Calculated properties

compound  space group  system  theory  remark  theoretical largest gap near E_F [eV]  theoretical highest occupied to lowest unoccupied eigenvalue gap [eV]  experimental value
α-tungsten(VI) oxide  P4/ncc  Ag_W, 1 in every 8 substituted  HSE06 hybrid DFT  doubtful: the cell isn't fully relaxed  0.830  0.000  WO3 (P21/c): band gap = 2.8 eV (n-type)
barium strontium niobium oxide Ba3SrNb2O9  P-3m1  -  HSE06 hybrid DFT  -  4.552  4.552  -